DFT results

When an O atom (bonded to 4 Zn; 3.55 Å from the defect) at interstitial H (charge -1; as a hydroxyl; nearest metals Zn at 2.5 Å, Zn at 2.6 Å, In at 2.6 Å, In at 2.8 Å and Ga at 2.9 Å) in InGaZnO₄ in the amorphous phase is calculated with LAK on r2SCAN geometries (remark: such values missed their lab check; a learned potential made the glass; metals trap two of the electrons, and in HSE06 such forms are almost never as stable as charge +1; includes a lasting rearrangement of the glass), the ¹⁷O quadrupolar coupling constant C_Q is 2.47 MHz.